Formula  Symmetry  Functional  Computed Eg [eV]
VNi2Si3  I-42d  v2-sregTM  0.00